Within r2SCAN+rVV10//rev-vdW-DF2, incoming H atom adsorbed on Mo(110) with 24.0 B per nm² already on the surface (slab area 1.75 × 10⁻¹⁴ cm² per cell) (remark: the same calculation in rev-vdW-DF2 missed its lab check on clean surfaces; the search may have missed a lower arrangement of the layer; the clean surface's cell may differ in width) is found to have an adsorption energy penalty vs. the clean surface (positive = weaker binding) of 0.07 eV.

Within RPBE on r2SCAN geometries, the intrinsic SF on (111) in a disordered face-centred cubic Ir$_{0.833}$Ru$_{0.167}$ alloy (segregation not included) (remark: the same calculation in r2SCAN missed its lab check) is found to have a specific fault energy of 274 mJ/m².

H at a Σ = 5 (001) twist boundary in fcc Cu (one impurity atom per 0.64 nm²) was studied in r²SCAN (remark: not checked against measurements), where its free surface segregation energy E$_{seg}$ (bulk Cu interstitial reference, most stable site on either fracture surface, exothermic negative) equals -0.67 eV.

Bis(ethylbenzene)molybdenum adsorbed on a full inhibitor layer of butanal (bound by butanal → C4H7O* + ½ H2; 5.6 per nm²), less one molecule per cell, on pristine TiN(100) (1.78 nm² of surface per supercell) was studied in transition-state theory on r2SCAN+rVV10 (remark: not checked against measurements; with estimated vibrations), where its Arrhenius E$_{a}$ for molecular desorption at 250 °C equals 0.81 eV, its log10 of the attempt frequency for molecular desorption in s⁻¹ at 250 °C equals 18.4, its log10(k$_{des}$/s⁻¹) for molecular desorption at 150 °C equals 8.8, its log10(k$_{des}$/s⁻¹) for molecular desorption at 250 °C equals 10.6 and its log10(k$_{des}$/s⁻¹) for molecular desorption at 350 °C equals 11.9.

water-induced Ge–Ge bond scission in the Ge(OH)$_{3}$-GeH$_{3}$ cluster model of germanium in aqueous solution (pure water, 3 explicit water molecules added, via the associative pathway) was studied in LC-ωPBE-D3(BJ)/SMD//B3LYP-D4 (remark: this method missed its lab check; the change with temperature is unreliable; ωB97M-V's barriers for Ge and SiGe are far above those from measured etch rates), where its log10 of the Eyring rate constant per bond (s⁻¹) in pure water at 80 °C equals -13.7 and its log10 of the Eyring rate constant per bond (s⁻¹) in pure water at 160 °C equals -10.5.

An O atom (bonded to 4 Zn; 2.98 Å from the defect) at an O vacancy (charge +2; the missing O was bonded to 4 Zn; nearest metals Zn at 2.1 Å, Zn at 2.3 Å, Zn at 2.3 Å, Zn at 2.4 Å and Zn at 2.9 Å) in gallium zinc oxide (amorphous, 1 Ga per 5 Zn) was studied in r²SCAN (remark: not checked against measurements; a learned potential made the glass; without the cell's charged background, about 0.2 eV higher per unit of positive charge; with the core hole its sign may differ), where its O 1s binding energy shift without final-state effects, relative to the O average in the defect-free film equals 0.21 eV and its initial-state oxygen 1s core-electron binding energy minus that of the same atom without the defect equals 0.25 eV.

The reaction O-H* + SiMe2(NMe2)2 → O-SiMe2(NMe2)* + HNMe2 (first ligand exchange) on α-cristobalite SiO2(101) with 4.9 single silanols per nm² (1.63 nm² cell) was studied in RPBE//r2SCAN+rVV10 (remark: not checked against measurements; the by-product is still bonded), where its reaction energy from separated reactants to adsorbed products, before desorption equals 0.89 eV.

the reaction SiH3Cl* → SiH3* + Cl* on Si-terminated NiSi2(111) precovered with 3.3 (EtCp) per nm² (slab area 1.54 × 10⁻¹⁴ cm² per cell) was studied in RPBE//rev-vdW-DF2 (remark: not checked against measurements; the layer rearranges into a lower form than its reference; the layer has a lower arrangement that the search missed; the search may have missed a lower arrangement of the layer), where its reaction energy for separately adsorbed reactants and products equals 0.66 eV.

Within PBEsol on HSE06 geometries, Mn$_\text{Si}$ in diamond cubic elemental silicon (#227) (q = 0, S = 3/2, approximately C_3v symmetry) (remark: may be spin-contaminated) is found to have an integrated spin density summed over all Mn sites of 3.45 electrons and an integrated spin density summed over all Si sites of -0.45 electrons.

Within r2SCAN-D4//ωB97X-D3(BJ), the gas-phase dissociative electron attachment e⁻ + SnMe3Ph → SnMe2Ph⁻ + CH3 (remark: not checked against measurements) is found to have a thermodynamic energy threshold E$_{thr}$ at 0 K of 0.88 eV.

Within PBEsol ΔSCF on r2SCAN geometries, V$_\text{O}$ in zircon-type hafnium(IV) silicate (charge 0, atom: Si with 3 O at 1.68 Å, 1.4 Å from the defect) (remark: such values missed their lab check; the frozen core may make Si's shifts 10 to 20% too large) is found to have a ΔE$_{B}$(Si 2p) relative to the perfect crystal of -1.04 eV.

Within rev-vdW-DF2, Ti$_{5}$Si$_{4}$ (#92) (remark: not checked against measurements) is found to have a Gibbs free energy of formation at 200 °C (harmonic approximation) of -0.766 eV atom⁻¹, a Gibbs free energy of formation at 300 °C (harmonic approximation) of -0.761 eV atom⁻¹ and a Gibbs free energy of formation at 400 °C (harmonic approximation) of -0.757 eV atom⁻¹.

Within PBE0-D3(BJ)//ωB97X-D3(BJ), the gas-phase dissociative ionization e⁻ + ClCN → CN + Cl⁺ + 2 e⁻ (parent molecule: cyanogen chloride) is found to have a thermodynamic energy threshold E$_{thr}$ at 0 K of 17.57 eV.

Within ωB97M-V//ωB97X-D3(BJ), gaseous YCl2(OMe) (name: dichloro(methoxo)yttrium) (remark: not checked against measurements) is found to have a vertical ionisation energy (VIE) of 10.57 eV, an adiabatic ionisation potential (AIP) of 9.76 eV, a vertical electron affinity of 0.83 eV, an adiabatic electron affinity E$_{ea}$ of 0.99 eV and an anion vertical detachment energy of 1.19 eV.

Within RPBE ΔSCF on r2SCAN+rVV10 geometries, a C atom (bonded to 2 H, C and S) of intact adsorbed EtSH on bare NiAl(110) (coverage 1.08 per nm²) (remark: not checked against measurements) is found to have a core-level C 1s binding-energy shift (relative to C bonded to 2 H, C and S in gaseous EtSH, after adding the adsorbate-free surface's work function) of -1.53 eV.

Within transition-state theory on HSE06-D3(BJ)//r2SCAN+rVV10, the reaction O-H* + Ru(EtCp)2 → O-Ru(EtCp)* + EtCpH (Ru(EtCp)2 = bis(ethylcyclopentadienyl)ruthenium) at a full inhibitor layer of pyridine (bound by pyridine + H* → C5H6N*; 1.4 per nm²) on a-TiO$_{2}$ (4.1 OH/nm²) (at a gas pressure of 10 Pa, in a 1.46 nm² simulation cell) (remark: not checked against measurements; one patch of a glass that a learned potential made; the reference layer relaxed to a lower form; with estimated vibrations) is found to have an activation energy of the reaction from the adsorbed state, from the local Arrhenius slope at 250 °C of 2.64 eV, a log10 of the rate constant from the adsorbed state in s⁻¹ at 250 °C of -12.7, a log10 of the back-reaction rate constant in s⁻¹ at 250 °C of 6.8, an Arrhenius activation energy of the gaseous product's desorption step, 250 °C of 0.66 eV, a base-10 logarithm of the product desorption rate constant in s⁻¹ at 250 °C of 11.8 and a log10 of the reaction probability at 250 °C of -21.2.

Within optB88-vdW//rev-vdW-DF2, the reaction SiF3N(CH3)2* → N(CH3)2* + SiF3* on Si-terminated hexagonal MoSi2(10-11) (remark: the same calculation in rev-vdW-DF2 missed its lab check; the saddle is mainly another motion than the bond's breaking) is found to have an intrinsic activation energy of the surface step, from the adsorbed reactant of 0.61 eV and a transition-state energy referenced to the vapor-phase reactant of -0.03 eV.

An O atom (neighbours In at 2.19 Å (which has 4 O), In at 2.20 Å (5 O), In at 2.21 Å (6 O), In at 2.24 Å (5 O); 2.76 Å from the defect) at an O vacancy (charge 0; the missing O was bonded to 2 In and 1 Ga; nearest metals Ga at 1.7 Å, In at 1.9 Å, In at 2.0 Å, Ga at 3.7 Å and In at 3.7 Å) in indium gallium oxide (amorphous, 1 In per 1 Ga) was studied in r2SCAN with half a core hole (remark: such values missed their lab check; a learned potential made the glass; the structure isn't a minimum in HSE06), where its O K-edge absorption onset shift relative to the same atom without the defect equals -0.59 eV and its O K-edge XAS centroid shift vs. the same atom in the defect-free structure equals -0.25 eV.

the gas-phase abstraction Ru(CH2CHCHCH2)(PhEt) + Cl → Ru(cyclo[C(CHCH3)CHCHCHCHCH])(CH2CHCHCH2) + HCl (PhEt: ethylbenzene) was studied in ωB97M-V//ωB97X-D3(BJ) (remark: this method missed its lab check on transition metals' reaction enthalpies), where its ΔH$_{r}$(T = 298 K) equals -53.8 kJ/mol, its Gibbs free energy of reaction at 100 °C and 1 bar equals -64.4 kJ/mol, its Gibbs free energy of reaction at 200 °C and 1 bar equals -67.6 kJ/mol, its Gibbs free energy of reaction at 300 °C and 1 bar equals -71.0 kJ/mol and its Gibbs free energy of reaction at 400 °C and 1 bar equals -74.4 kJ/mol.

IrF adsorbed on Ir(111) precovered with 7.8 O per nm² (1.03 nm² cell) was studied in rev-vdW-DF2 (remark: this method missed its lab check on clean surfaces), where its formation energy referenced to solid Ir and gas-phase HF and H$_{2}$ equals 1.68 eV and its adsorption energy penalty vs. the clean surface (positive = weaker binding) equals 0.98 eV.

An H atom (neighbours Ga at 1.57 Å (which has 3 O), In at 2.28 Å (4 O); nearest O at 2.45 and 2.66 Å) at interstitial H (charge -1; as H on metal; nearest metals Ga at 1.6 Å, In at 2.3 Å, Zn at 2.7 Å, Ga at 3.0 Å and Ga at 3.0 Å) in low-density amorphous InGaZnO$_{4}$ (4.75 g/cm³) was studied in LAK on r2SCAN geometries (remark: such values missed their lab check, which had only other elements; a learned potential made the glass; usually not the lowest form at this charge; includes a lasting rearrangement of the glass), where its ²H C_Q equals 0.072 MHz and its electric field gradient asymmetry parameter equals 0.16.

A Cl atom (bonded to 2 Hf of the surface) of the adsorbed product of the step MoO2Cl2 → MoO2Cl* + Cl* on clean monoclinic HfO$_{2}$(-111) surface (surface coverage 0.76 nm⁻²) was studied in PBEsol ΔSCF on r2SCAN+rVV10 geometries (remark: not checked against measurements; the product may have lower forms), where its ΔBE(Cl 2p3/2) vs. Cl bonded to Mo in MoO$_{2}$Cl$_{2}$(g) equals -3.05 eV.

Within scalar-relativistic LDA, a pair of neutral Li and Si atoms in vacuum (b = 0 trajectory on the lowest electronic state found, as a function of relative translational energy) (remark: not checked against measurements) is found to have a distance of closest approach r$_{0}$ at E = 1 eV of 1.585 Å, a distance of closest approach r$_{0}$ at E = 3 eV of 1.441 Å, a distance of closest approach r$_{0}$ at E = 10 eV of 1.119 Å, a distance of closest approach r$_{0}$ at E = 30 eV of 0.827 Å, a distance of closest approach r$_{0}$ at E = 100 eV of 0.579 Å and a distance of closest approach r$_{0}$ at E = 300 eV of 0.3844 Å.

B$_\text{i}$ in wurtzite aluminium nitride (#186) was studied in HSE (remark: a lower state may be missing; this method missed its lab check on levels), where its E$_{ZPL}$ (electron capture, initial charge +2) equals 2.96 eV, its structural relaxation energy after a defect of charge +2 captures an electron equals 1.21 eV, its emission peak energy for radiative electron capture in charge state +2 equals 1.75 eV and its emission linewidth at 300 K for electron capture by the +2 charge state equals 0.75 eV.

Within HSE06 (partly with r2SCAN force constants) + T-matrix and Boltzmann transport, Rh on Ge's site in diamond-cubic Ge (Fd-3m) (charge -1, no free-carrier scattering, 1e20 defects/cm³) (remark: the same calculation in r2SCAN missed its lab check on dopants that give free carriers; rough, as its electronic state depends on the k-points; rough, as an atom is too loosely held to be harmonic; the force constants are rough) is found to have an avg. phonon-defect scattering rate (ΔM only, f = 0.5 THz) of 0.0019 ns⁻¹, an avg. phonon-defect scattering rate (ΔM only, f = 1 THz) of 0.035 ns⁻¹, an avg. phonon-defect scattering rate (ΔM only, f = 1.5 THz) of 0.28 ns⁻¹, an avg. phonon-defect scattering rate (ΔM only, f = 2 THz) of 2.8 ns⁻¹, an avg. phonon-defect scattering rate (ΔM only, f = 3 THz) of 4.3 ns⁻¹ and an avg. phonon-defect scattering rate (ΔM only, f = 4 THz) of 1.9 ns⁻¹.

Within PBEsol on r2SCAN+rVV10 geometries, a shorted MFM stack of IrAl(110)/o-HfO$_{2}$(001) (Pca21)/IrAl(110) (film: 8 cation layers, single domain, electrodes: CsCl-type IrAl strained to film, interfaces: abrupt, polarization reference: cubic fluorite) (remark: the same calculation in HSE06 missed its lab check; sensitive to the k-mesh) is found to have an electron Schottky barrier height with polarization pointing away from the interface of 2.22 eV, a Schottky barrier for electrons Φ$_{Bn}$ (P toward the contact) of 2.23 eV, a hole injection barrier at the electrode from which the polarization points away of 2.18 eV and a hole Schottky barrier height with polarization pointing toward the interface of 2.17 eV.

a pair of neutral C and Br atoms in vacuum (zero of energy at infinitely separated atoms, lowest electronic state obtained) was studied in scalar-relativistic MP2 (remark: not checked against measurements), where its interatomic potential at 0.9 Å equals 62.89 eV, its interatomic potential at 1 Å equals 36.71 eV, its interatomic potential at 1.1 Å equals 20.19 eV, its interatomic potential at 1.2 Å equals 9.999 eV, its interatomic potential at 1.3 Å equals 3.837 eV and its interatomic potential at 1.4 Å equals 0.208 eV.

Within HISS, an O vacancy near the interface of Hf0.5Zr0.5O2/SiO2 on Si(001) (2.8 Å into the amorphous Hf0.5Zr0.5O2 from interface 3, the second interface of SiO2 with Hf0.5Zr0.5O2, at a site bonded to 1 Hf + 3 Zr, Fermi level at the VBM of Si, against O2 molecules) (remark: one site in one model; the defect moves or rebonds away from this site; a lower structure may be missing; not checked against measurements) is found to have an E$_{f}$ (q = +2) of 4.75 eV.

Within HSE06-D3(BJ)//r2SCAN+rVV10, a neutral Sb atom on Si's site in clean Si(001)-2×1, strained by +1.5% in its plane (2.44 nm² cell) (remark: r2SCAN+rVV10 missed its lab check; its electronic state is in doubt) is found to have an energy of the atom in the sixth layer relative to the ninth layer of -0.14 eV.

HfCp(NMe2)3 adsorbed on hydroxylated rutile SnO2(110), with 4.7 terminal OH and 4.7 bridging OH per nm² (coverage 0.78 × 10¹⁴ cm⁻², molecular state) was studied in r2SCAN+rVV10 (remark: not checked against measurements; the gap nearly closes, so it's sensitive to the cell and method; depends on the slab's thickness; at best metastable, as a reacted form is lower in r2SCAN+rVV10), where its adsorption energy, negative when adsorption is favourable equals -0.95 eV.

N$_\text{i}$–O$_\text{i}$ in 4H-carborundum (4H polytype, charge +1, Cs symmetry, atom: the defect's O, with 1 C and 2 Si as neighbours) was studied in r²SCAN, where its largest principal self-force constant with all other atoms frozen equals 53.9 eV/Å², its second-largest eigenvalue of the single-atom Hessian (all other atoms frozen) equals 26.4 eV/Å² and its on-site IFC (softest axis, other atoms fixed) equals 5.24 eV/Å².

Within RPBE, the metal-to-metal interface of bcc W(001) with an interfacial F dose of 8.3 × 10¹⁴ at/cm² (stack given from the bottom upwards, close-packed rows aligned) (remark: the same calculation in r2SCAN missed its lab check; an idealized interface) is found to have a W$_{sep}$ at the weakest cut of 1.87 J m⁻².